Simulation summary

At the MACE-MPA-0 (machine-learned potential) level, CdHgSeTe (space group #119) shows a formation energy of -0.37 eV/atom.